crystal  space group  method  maximum local magnetic moment [μB]  μ_0M [T]  absolute DOS spin polarization at E_F [%]  energy of the lowest non-ferromagnetic order relative to the ferromagnetic state [meV per magnetic atom]
FeRh2Zn  P4/mmm  r2SCAN meta-GGA  3.43  1.01  12  94